[r²SCAN] Sc₂Te (space group Immm): elastic stiffness constant C44 = 8.4 GPa, elastic stiffness constant C55 = 62.7 GPa, elastic stiffness constant C66 = 31.4 GPa